Calculated properties

Compound, System, Method, Remark, "⟨ICOHP⟩ of F–Nb bonds, added F bound to 3 Nb [eV]", ICOBI_avg (F–Nb) for added F with 3 F–Nb bonds
initially unpassivated niobium (110) surface with fluorine adsorbed to an areal density of 19.6 atoms/nm², 0.92 nm² slab cell, r²SCAN+rVV10, "a rebuilt layer, which a real surface needn't reach; from a provisional projection", -2.25, 0.24